Computed values

monoclinic Cu2GeS3 (Cc) was studied in HSE06, where its total magnetic moment per atom equals 0.00 μB/atom. Ba₂GeTe₂S₂ (P2₁/m, #11) was studied in r²SCAN+rVV10, where its total magnetic moment per atom equals 0.00 μB/atom.